{"formula": "a-SiO2 substrate with 4.1 Si-CH3 sites per square nanometre", "case": "reaction MoCl5 → MoCl4* + Cl* (opening one of the surface's Si-O bonds), 1.45 nm² surface unit cell", "xc": "optB88-vdW//r²SCAN+rVV10", "remark": "r2SCAN+rVV10 missed its lab check on barriers; may include the release of crowding strain; one patch of a glass that a learned potential made; the slab may have a lower form", "activation barrier relative to the adsorbed state [eV]": 1.83, "transition-state energy referenced to the reactants at infinite separation [eV]": 1.12}
{"formula": "otherwise H-covered Si(110)", "case": "reaction PH2C(CH3)3(g) → PHC(CH3)3* + H* (dissociative adsorption) at two bonded surface atoms (bare Si and bare Si), 1.25 nm² cell", "xc": "HSE06-D3(BJ)//r²SCAN+rVV10 with a CCSD(T) cluster correction", "remark": "r2SCAN+rVV10 missed its lab check on barriers", "Ea from the adsorbed state [eV]": 0.95, "apparent barrier referenced to separated reactants [eV]": -0.60, "energy barrier of the reverse step [eV]": 1.59}